DFT results

Formula, Space group, Theory, DOS near E_F (about ±0.4 eV) [states/eV per atom], Maximum site-projected spin moment [Bohr magnetons]
Fe₂SSe, P2₁/m, r2SCAN meta-GGA, 0.340, 3.058